[r2SCAN] MgNa2SiO4 [No. 20]: electron band mass = 0.46 m_e
[PBEsol] SiGe5N8 [Pm], +2.25% shear strain between [010] and [001]: electron band mass = 0.29 m_e
[LDA] zirconium orthogermanate [No. 115]: electron band mass = 0.25 m_e
[rSCAN] Al4TeSeS2 [No. 6]: electron band mass = 0.50 m_e